Computed values

r2SCAN+rVV10 run on Tl2MnSiS4 [C2/c, monoclinic] finished: ΔEf = -0.77 eV/atom
r2SCAN+U run on Ca2MnScO6 [P2_1/c, monoclinic] finished: ΔEf = -2.86 eV/atom
r²SCAN run on VCrB3 [Cmcm, orthorhombic] finished: ΔEf = -0.64 eV/atom
r2SCAN+rVV10 run on LaPuH2Cl4 [P-6m2, hexagonal] finished: ΔEf = -2.02 eV/atom
r²SCAN run on HfNbSn [P4/nmm, tetragonal] finished: ΔEf = -0.34 eV/atom
r2SCAN+rVV10 run on BaLaO2I [P2_1/m, monoclinic] finished: ΔEf = -3.08 eV/atom
r²SCAN run on LaCuP [P-6m2] finished: ΔEf = -1.11 eV/atom
r²SCAN run on Y6Mg23Pt [Fm-3m, cubic] finished: ΔEf = -0.17 eV/atom
r²SCAN run on Sr2Cu2Al [C2/c, monoclinic] finished: ΔEf = -0.14 eV/atom
r²SCAN run on SrMgNi2In4 [Amm2, orthorhombic] finished: ΔEf = -0.28 eV/atom
r²SCAN run on LaMg4Ir2 [P4_2/mnm, tetragonal] finished: ΔEf = -0.44 eV/atom
r²SCAN run on Ca(AsF6)F [P-1, triclinic] finished: ΔEf = -2.96 eV/atom